First-principles data

formula, system, theory, remark, core-level Hf 4f binding-energy shift (relative to the same atom without the defect) [eV]
(001)-oriented monoclinic HfO2 on amorphous SiO2, Hf atom (bonded to 7 O at 2.00 to 2.22 Å; 2.6 Å from the defect's centre; 1.5 Å into the monoclinic HfO2 from the interface) at interstitial H (charge +1; 0.4 Å into the amorphous SiO2 from the interface) in a stack, HSE06 ΔSCF, atoms' shifts narrowly missed their lab check; one small model of the interface; the frozen core made Hf's shifts 21% too large in test molecules, 0.79